Calculated properties

Compound; Space group; System; Method; Remark; Result; experimental value
Au3Cu5; Cmmm, orthorhombic; at 6 GPa; r2SCAN; -; "longest distance from Au to its first shell of neighbours 2.772 Å; change in volume -3.374 %"; -
TaAu5; P-62m, hexagonal; -; PET-MAD-S 1.6 (machine-learned potential); -; formation energy 0.0 eV per atom; -
Rb2LaScS4; P-3m1; -; r2SCAN; -; volume 28 Å³ per atom; -
SnO2; Pnma; on the lattice of TiO2; r2SCAN; -; calculated smallest direct gap 2.975 eV; SnO2 (P42/mnm): band gap = 3.5 eV (n-type electrode)
YScCuIn; F-43m, cubic; -; PBEsol; -; formation energy -0.3 eV per atom; -
CrPd4Au; Pmmm, orthorhombic; -; HSE06; -; volume 16 Å³ per atom; -
Cd4MgS4Se; R3m; +1.6% biaxial strain in the (11-20) plane; r2SCAN; doubtful; static dielectric constant 9; -
rock-salt ScS; Fm-3m, cubic; -; AM05; -; "density of states within about 0.2 eV of the Fermi level 0.504 states/eV per atom; mean Fermi velocity 7.582 10⁵ m/s"; -
MoGaOCl4; C2; -; LC-ωPBE; -; largest spin moment on one atom 0.541 μB; -
Rb2PtO2; Immm, orthorhombic; -; r2SCAN; -; mean electron effective mass 1.68 electron masses; -
GaAl5P5As; Cm, monoclinic; -1% biaxial strain in the (001) plane; PBEsol; -; volume 21 Å³ per atom; -
Ti5Co; P4/mmm, tetragonal; -; BEEF-vdW; -; lowest optical phonon at the zone centre (negative if imaginary) 99.90 cm⁻¹; -
In4PAs3; C2/m, monoclinic; -; PBEsol; -; elastic Debye temperature 255.2 K; -
HfPd6Zn; P4/mmm, tetragonal; +1.5% biaxial strain in the (001) plane; mBEEF; -; "density of states within about 0.2 eV of the Fermi level 0.770 states/eV per atom; energy relative to the unstrained cell 3.002 meV/atom; mean in-plane stress, positive in tension 1.732 GPa"; -
GeSi9C2; Pmm2, orthorhombic; -; PET-MAD-S 1.6 (machine-learned potential); -; formation energy 0.2 eV per atom; -
V2CSn MAX phase; P63/mmc; -; PBEsol; -; lowest optical phonon at the zone centre (negative if imaginary) 76.02 cm⁻¹; -